Relaxed structures from a DFT study of hexafluorobutadiene adsorbed on fluorinated anatase TiO2(101), with 5.2 terminal F and 5.2 bridging F per nm²

They can include metastable forms and reference structures, such as a clean host or a free molecule. Learned potentials proposed many of the starting structures, and made any amorphous part.

A slab (C4F30O84Ti48), relaxed in r2SCAN+rVV10 with the first 42 atoms held:
166
Lattice="11.3252 0 0 0 10.2475 0 0 0 36" pbc="T T F"
F 3.767 3.546 5.002
F 7.538 3.544 5.002
F 11.314 3.545 5
F 1.879 8.669 5.002
F 5.65 8.667 5.001
F 9.429 8.669 5.001
F 3.764 1.224 6.089
F 7.542 1.224 6.09
F 11.317 1.224 6.089
F 1.877 6.347 6.089
F 5.652 6.347 6.089
F 9.429 6.348 6.089
Ti 3.766 3.128 6.697
Ti 7.542 3.128 6.697
Ti 11.317 3.127 6.695
Ti 1.878 8.25 6.697
Ti 5.652 8.25 6.696
Ti 9.428 8.251 6.696
O 1.878 3.411 6.979
O 5.653 3.412 6.982
O 9.428 3.411 6.98
O 3.765 8.535 6.982
O 7.541 8.535 6.98
O 11.316 8.536 6.98
O 3.765 4.921 7.495
O 7.541 4.921 7.494
O 11.316 4.92 7.494
O 1.878 10.044 7.495
O 5.653 10.044 7.493
O 9.428 10.045 7.494
Ti 3.766 0.142 7.724
Ti 7.541 0.141 7.724
Ti 11.317 0.142 7.724
Ti 1.879 5.265 7.725
Ti 5.654 5.265 7.725
Ti 9.43 5.266 7.725
O 3.767 1.957 8.402
O 7.542 1.957 8.403
O 11.316 1.958 8.403
O 1.879 7.081 8.402
O 5.655 7.081 8.403
O 9.43 7.081 8.403
O 1.878 4.924 9.569
O 5.654 4.924 9.569
O 9.429 4.924 9.569
O 3.766 10.049 9.568
O 7.54 10.048 9.569
O 11.316 10.049 9.569
Ti 3.766 1.678 10.265
Ti 7.542 1.676 10.265
Ti 11.316 1.677 10.265
Ti 1.878 6.8 10.265
Ti 5.654 6.801 10.265
Ti 9.429 6.8 10.266
O 1.878 2.021 10.466
O 5.654 2.021 10.467
O 9.429 2.021 10.467
O 3.766 7.145 10.466
O 7.541 7.145 10.467
O 11.316 7.145 10.467
O 3.766 3.508 11.029
O 7.541 3.508 11.03
O 11.316 3.508 11.03
O 1.878 8.632 11.029
O 5.654 8.632 11.03
O 9.429 8.632 11.03
Ti 1.878 3.855 11.22
Ti 5.654 3.855 11.219
Ti 9.429 3.856 11.22
Ti 3.766 8.98 11.216
Ti 7.542 8.98 11.22
Ti 11.316 8.98 11.22
O 3.766 0.59 11.907
O 7.542 0.589 11.909
O 11.316 0.589 11.909
O 1.878 5.713 11.908
O 5.654 5.713 11.907
O 9.429 5.713 11.908
O 1.878 3.555 13.098
O 5.654 3.555 13.098
O 9.429 3.555 13.1
O 3.766 8.68 13.096
O 7.541 8.679 13.099
O 11.317 8.679 13.098
Ti 3.766 0.29 13.774
Ti 7.542 0.286 13.775
Ti 11.315 0.287 13.775
Ti 1.878 5.411 13.774
Ti 5.654 5.412 13.773
Ti 9.428 5.41 13.775
O 1.878 0.637 13.976
O 5.654 0.638 13.975
O 9.428 0.638 13.976
O 3.766 5.763 13.973
O 7.541 5.76 13.976
O 11.316 5.76 13.975
O 3.766 2.122 14.544
O 7.542 2.122 14.545
O 11.316 2.121 14.546
O 1.878 7.246 14.545
O 5.654 7.246 14.544
O 9.428 7.245 14.543
Ti 1.877 2.461 14.745
Ti 5.655 2.461 14.744
Ti 9.428 2.462 14.747
Ti 3.766 7.589 14.737
Ti 7.541 7.585 14.747
Ti 11.315 7.585 14.744
O 1.879 4.348 15.431
O 5.652 4.349 15.431
O 9.428 4.35 15.435
O 3.768 9.475 15.429
O 7.543 9.471 15.435
O 11.312 9.47 15.433
O 1.878 2.193 16.615
O 5.656 2.193 16.615
O 9.427 2.194 16.617
O 3.767 7.32 16.61
O 7.545 7.314 16.616
O 11.312 7.313 16.614
Ti 1.879 4.03 17.257
Ti 5.652 4.034 17.256
Ti 9.427 4.03 17.263
Ti 3.766 9.167 17.259
Ti 7.542 9.155 17.263
Ti 11.314 9.156 17.261
O 3.765 4.37 17.51
O 7.54 4.365 17.516
O 11.316 4.366 17.513
O 1.877 9.495 17.504
O 5.655 9.495 17.511
O 9.428 9.488 17.52
O 3.765 0.757 18.041
O 7.543 0.758 18.034
O 11.314 0.757 18.029
O 1.878 5.882 18.023
O 5.653 5.881 18.024
O 9.428 5.876 18.053
Ti 1.875 1.033 18.325
Ti 5.656 1.036 18.324
Ti 9.428 1.037 18.326
Ti 3.764 6.175 18.291
Ti 7.537 6.159 18.325
Ti 11.316 6.16 18.318
F 1.889 2.938 18.92
F 5.632 2.945 18.915
F 9.432 2.941 18.918
F 3.764 8.077 18.903
F 7.537 8.059 18.916
F 11.32 8.059 18.914
F 1.853 0.577 20.013
F 5.673 0.611 20.02
F 9.433 0.621 20.026
F 0.028 5.721 20.019
F 7.506 5.722 20.024
F 3.768 5.778 20.006
F 3.65 2.265 21.389
F 1.021 2.769 21.631
F 6.162 3.105 21.644
C 3.881 3.49 21.872
C 5.166 3.884 21.965
C 1.442 3.887 22.15
C 2.734 4.255 22.26
F 5.556 5.054 22.384
F 0.471 4.636 22.593
F 2.973 5.443 22.819

A slab (C4F30O84Ti48), relaxed in r2SCAN+rVV10 with the first 42 atoms held:
166
Lattice="11.3252 0 0 0 10.2475 0 0 0 36" pbc="T T F"
F 3.767 3.546 5.002
F 7.538 3.544 5.002
F 11.314 3.545 5
F 1.879 8.669 5.002
F 5.65 8.667 5.001
F 9.429 8.669 5.001
F 3.764 1.224 6.089
F 7.542 1.224 6.09
F 11.317 1.224 6.089
F 1.877 6.347 6.089
F 5.652 6.347 6.089
F 9.429 6.348 6.089
Ti 3.766 3.128 6.697
Ti 7.542 3.128 6.697
Ti 11.317 3.127 6.695
Ti 1.878 8.25 6.697
Ti 5.652 8.25 6.696
Ti 9.428 8.251 6.696
O 1.878 3.411 6.979
O 5.653 3.412 6.982
O 9.428 3.411 6.98
O 3.765 8.535 6.982
O 7.541 8.535 6.98
O 11.316 8.536 6.98
O 3.765 4.921 7.495
O 7.541 4.921 7.494
O 11.316 4.92 7.494
O 1.878 10.044 7.495
O 5.653 10.044 7.493
O 9.428 10.045 7.494
Ti 3.766 0.142 7.724
Ti 7.541 0.141 7.724
Ti 11.317 0.142 7.724
Ti 1.879 5.265 7.725
Ti 5.654 5.265 7.725
Ti 9.43 5.266 7.725
O 3.767 1.957 8.402
O 7.542 1.957 8.403
O 11.316 1.958 8.403
O 1.879 7.081 8.402
O 5.655 7.081 8.403
O 9.43 7.081 8.403
O 1.878 4.924 9.568
O 5.654 4.924 9.568
O 9.429 4.924 9.568
O 3.766 10.049 9.568
O 7.541 10.048 9.568
O 11.316 10.049 9.568
Ti 3.767 1.677 10.265
Ti 7.542 1.677 10.264
Ti 11.316 1.677 10.264
Ti 1.878 6.8 10.265
Ti 5.654 6.8 10.265
Ti 9.429 6.799 10.266
O 1.879 2.021 10.467
O 5.654 2.021 10.467
O 9.429 2.021 10.468
O 3.766 7.143 10.467
O 7.542 7.143 10.468
O 11.316 7.143 10.467
O 3.766 3.509 11.027
O 7.542 3.509 11.027
O 11.316 3.508 11.029
O 1.879 8.632 11.025
O 5.654 8.632 11.027
O 9.429 8.632 11.026
Ti 1.879 3.856 11.22
Ti 5.654 3.855 11.221
Ti 9.429 3.856 11.222
Ti 3.766 8.979 11.218
Ti 7.541 8.979 11.221
Ti 11.316 8.979 11.22
O 3.767 0.59 11.906
O 7.542 0.589 11.907
O 11.317 0.589 11.906
O 1.878 5.713 11.908
O 5.654 5.712 11.907
O 9.429 5.713 11.908
O 1.88 3.556 13.097
O 5.654 3.555 13.097
O 9.428 3.556 13.098
O 3.765 8.679 13.094
O 7.542 8.68 13.096
O 11.317 8.679 13.095
Ti 3.768 0.289 13.773
Ti 7.543 0.287 13.774
Ti 11.316 0.287 13.773
Ti 1.878 5.411 13.776
Ti 5.654 5.41 13.775
Ti 9.429 5.409 13.776
O 1.879 0.635 13.976
O 5.655 0.638 13.974
O 9.429 0.637 13.975
O 3.766 5.758 13.976
O 7.542 5.758 13.978
O 11.316 5.76 13.976
O 3.766 2.121 14.544
O 7.543 2.122 14.544
O 11.317 2.122 14.538
O 1.878 7.246 14.541
O 5.654 7.245 14.537
O 9.428 7.246 14.539
Ti 1.878 2.46 14.744
Ti 5.655 2.461 14.748
Ti 3.767 7.585 14.74
Ti 7.542 7.584 14.747
Ti 11.315 7.585 14.746
Ti 9.43 2.461 14.751
O 1.873 4.346 15.433
O 5.653 4.348 15.431
O 9.433 4.348 15.435
O 3.774 9.47 15.426
O 7.541 9.471 15.431
O 11.313 9.472 15.428
O 1.871 2.189 16.611
O 5.659 2.193 16.613
O 9.435 2.19 16.613
O 3.768 7.315 16.606
O 7.542 7.315 16.611
O 11.312 7.317 16.611
Ti 1.875 4.032 17.263
Ti 5.654 4.034 17.261
Ti 9.429 4.031 17.267
Ti 3.772 9.159 17.257
Ti 7.543 9.156 17.261
Ti 11.313 9.159 17.259
O 3.765 4.367 17.508
O 7.54 4.369 17.512
O 11.316 4.356 17.534
O 1.88 9.494 17.493
O 5.657 9.488 17.515
O 9.429 9.493 17.511
O 3.771 0.757 18.017
O 7.541 0.756 18.033
O 11.317 0.755 18.045
O 1.875 5.879 18.016
O 5.652 5.88 18.034
O 9.43 5.878 18.038
Ti 1.883 1.03 18.307
Ti 5.657 1.037 18.325
Ti 9.429 1.037 18.334
Ti 3.764 6.163 18.306
Ti 7.542 6.159 18.327
Ti 11.317 6.163 18.326
F 1.909 2.928 18.916
F 5.646 2.941 18.913
F 9.401 2.935 18.912
F 3.76 8.066 18.903
F 7.546 8.062 18.91
F 11.322 8.073 18.906
F 1.908 0.571 20.001
F 5.646 0.614 20.021
F 9.417 0.603 20.025
F 3.739 5.739 20.006
F 7.534 5.735 20.022
F 0.012 5.777 20.027
F 11.242 3.152 21.118
F 3.793 2.451 21.516
C 0.955 2.813 21.911
C 3.292 3.567 21.988
C 1.98 3.793 22.124
F 0.047 0.684 22.158
F 4.219 4.414 22.337
C 0.955 1.58 22.426
F 1.59 5.012 22.538
F 1.883 1.125 23.226

A slab (C4F30O84Ti48), relaxed in r2SCAN+rVV10 with the first 42 atoms held:
166
Lattice="11.3252 0 0 0 10.2475 0 0 0 36" pbc="T T F"
F 3.767 3.546 5.002
F 7.538 3.544 5.002
F 11.314 3.545 5
F 1.879 8.669 5.002
F 5.65 8.667 5.001
F 9.429 8.669 5.001
F 3.764 1.224 6.089
F 7.542 1.224 6.09
F 11.317 1.224 6.089
F 1.877 6.347 6.089
F 5.652 6.347 6.089
F 9.429 6.348 6.089
Ti 3.766 3.128 6.697
Ti 7.542 3.128 6.697
Ti 11.317 3.127 6.695
Ti 1.878 8.25 6.697
Ti 5.652 8.25 6.696
Ti 9.428 8.251 6.696
O 1.878 3.411 6.979
O 5.653 3.412 6.982
O 9.428 3.411 6.98
O 3.765 8.535 6.982
O 7.541 8.535 6.98
O 11.316 8.536 6.98
O 3.765 4.921 7.495
O 7.541 4.921 7.494
O 11.316 4.92 7.494
O 1.878 10.044 7.495
O 5.653 10.044 7.493
O 9.428 10.045 7.494
Ti 3.766 0.142 7.724
Ti 7.541 0.141 7.724
Ti 11.317 0.142 7.724
Ti 1.879 5.265 7.725
Ti 5.654 5.265 7.725
Ti 9.43 5.266 7.725
O 3.767 1.957 8.402
O 7.542 1.957 8.403
O 11.316 1.958 8.403
O 1.879 7.081 8.402
O 5.655 7.081 8.403
O 9.43 7.081 8.403
O 1.879 4.925 9.568
O 5.654 4.924 9.568
O 9.429 4.924 9.568
O 3.767 10.049 9.568
O 7.541 10.048 9.568
O 11.317 10.049 9.568
Ti 3.767 1.676 10.264
Ti 7.542 1.676 10.264
Ti 11.317 1.677 10.264
Ti 1.879 6.801 10.265
Ti 5.655 6.801 10.265
Ti 9.429 6.8 10.265
O 1.88 2.02 10.467
O 5.654 2.02 10.467
O 9.43 2.02 10.468
O 3.767 7.144 10.467
O 7.542 7.144 10.468
O 11.317 7.144 10.467
O 3.767 3.509 11.027
O 7.542 3.509 11.027
O 11.317 3.508 11.027
O 1.88 8.633 11.026
O 5.654 8.632 11.028
O 9.43 8.633 11.027
Ti 1.879 3.855 11.22
Ti 5.654 3.855 11.219
Ti 9.429 3.855 11.221
Ti 3.767 8.979 11.221
Ti 7.542 8.979 11.221
Ti 11.317 8.979 11.22
O 3.768 0.59 11.908
O 7.542 0.589 11.908
O 11.317 0.589 11.907
O 1.88 5.713 11.907
O 5.654 5.712 11.907
O 9.43 5.713 11.907
O 1.881 3.555 13.096
O 5.655 3.554 13.097
O 9.43 3.556 13.097
O 3.766 8.68 13.097
O 7.543 8.68 13.097
O 11.318 8.679 13.095
Ti 3.768 0.287 13.774
Ti 7.543 0.286 13.775
Ti 11.318 0.287 13.774
Ti 1.88 5.411 13.775
Ti 5.656 5.411 13.774
Ti 9.43 5.411 13.775
O 1.881 0.636 13.976
O 5.655 0.637 13.976
O 9.43 0.636 13.976
O 3.767 5.758 13.978
O 7.543 5.759 13.975
O 11.318 5.761 13.975
O 3.768 2.122 14.542
O 7.543 2.122 14.543
O 11.318 2.121 14.54
O 1.881 7.245 14.544
O 5.655 7.246 14.534
O 9.43 7.245 14.543
Ti 1.88 2.461 14.744
Ti 5.656 2.463 14.744
Ti 9.43 2.461 14.747
Ti 3.769 7.583 14.748
Ti 7.542 7.583 14.749
Ti 11.318 7.585 14.746
O 1.876 4.346 15.43
O 5.657 4.349 15.431
O 9.431 4.348 15.431
O 3.772 9.472 15.433
O 7.54 9.47 15.432
O 11.317 9.472 15.428
O 1.881 2.19 16.611
O 5.656 2.194 16.613
O 9.433 2.193 16.611
O 3.779 7.314 16.611
O 7.534 7.312 16.611
O 11.317 7.318 16.611
Ti 1.88 4.038 17.261
Ti 5.656 4.04 17.263
Ti 9.431 4.036 17.261
Ti 3.767 9.151 17.259
Ti 7.545 9.153 17.261
Ti 11.317 9.157 17.259
O 3.768 4.372 17.504
O 7.542 4.372 17.513
O 11.317 4.366 17.516
O 1.879 9.499 17.498
O 5.654 9.477 17.531
O 9.433 9.494 17.505
O 3.772 0.752 18.034
O 7.542 0.755 18.018
O 11.317 0.757 18.04
O 1.878 5.88 18.025
O 9.432 5.882 18.029
O 5.655 5.881 18.055
Ti 1.88 1.04 18.309
Ti 5.656 1.041 18.306
Ti 9.429 1.037 18.32
Ti 3.765 6.155 18.338
Ti 7.545 6.16 18.337
Ti 11.318 6.162 18.325
F 1.886 2.94 18.908
F 5.65 2.946 18.906
F 9.426 2.94 18.909
F 0 8.067 18.909
F 3.705 8.057 18.914
F 7.587 8.062 18.909
F 1.896 0.608 20.012
F 5.682 0.646 20.018
F 9.411 0.612 20.017
F 3.739 5.687 20.017
F 7.569 5.721 20.026
F 11.319 5.743 20.021
F 5.623 7.719 20.863
C 5.28 8.582 21.841
F 7.514 9.201 22.031
C 3.88 8.707 22.121
F 3.175 7.563 22.173
F 3.765 0.79 22.259
C 3.22 9.853 22.335
C 6.271 9.264 22.424
F 1.965 9.9 22.685
F 6.102 10.092 23.422
